According to DFT (r2SCAN), MgCrTi₂N₄ [I4̄m2] has a rigidity modulus of 196 GPa and an elastic modulus (E) of 467 GPa. At the DFT (r2SCAN) level, Y₃BiO₆ [Ia3̄] shows a mean atomic volume of 15.5 A^3/atom.